At the r2SCAN+rVV10 level, the (10-13) face of trigonal Zr<sub>2</sub>CoCuGe<sub>2</sub> [P3m1] (spin-restricted) shows a surface energy γ of 2.22 J/m².

According to r2SCAN, a neutral Vac<sub>O</sub> center in orthorhombic InVO<sub>4</sub> (in the oxygen-rich limit) has an E<sub>form</sub> of 4.58 eV.

At the r2SCAN+rVV10 level, monoclinic AgZnB<sub>4</sub>C<sub>16</sub>N<sub>16</sub> [C2/m] shows a ΔE<sub>f</sub> of 0.31 eV/atom.

At the HSE06 level, orthorhombic Rb<sub>2</sub>HgTe<sub>2</sub> [Ibam] shows a calculated direct band gap of 2.15 eV.

At the r2SCAN level, tetragonal Cu<sub>16</sub>Fe<sub>7</sub>InSn<sub>8</sub>Se<sub>32</sub> [I-42m] shows a calculated band gap of 0.00 eV.

At the r2SCAN level, cubic FeRu<sub>16</sub>Si<sub>15</sub> [Fm-3m] shows a volume of 12.4 Å³ per atom.

At the r2SCAN level, orthorhombic TaMnB<sub>3</sub> [Cmcm] shows a ΔE<sub>f</sub> of -0.63 eV/atom.

At the DD-RSH-CAM with spin-orbit coupling level, chalcopyrite CuGaSe<sub>2</sub> shows a calculated smallest vertical gap relative to the band gap E<sub>g</sub>, both from DD-RSH-CAM of 0.00 eV.